Computed values

optB88-vdW//r²SCAN+rVV10 gives the reaction MoOCl4 → MoOCl3* + Cl* at a full inhibitor layer of acetic acid (bound by AcOH → C2H3O* + O* + ½ H2; 3.9 per nm²) on clean molybdenum (110) surface (1.54 nm² cell) (remark: not checked against measurements; from a constrained structure, not a true saddle) an apparent activation energy relative to the separated reactants of -1.83 eV.

r²SCAN+rVV10 gives the reaction [C5H7O2]* + MoOF4 → F* + [C5H7O2]MoOF3 at a full inhibitor layer of acetylacetone (enol) (bound by Hacac + NH2* → C5H7O2* + NH3; 3.4 per nm²), less one molecule per cell, on a-Si3N4 with 4.3 NH2/nm² and 4.3 NH/nm² (1.16 nm² cell) (remark: not checked against measurements; an unconfirmed saddle; its edge-sharing tetrahedra may be unusually reactive; one patch of a glass that a learned potential made; the slab has a lower form) an apparent activation energy relative to the separated reactants of 1.05 eV and an activation energy E_a referenced to the adsorbed state of 2.36 eV.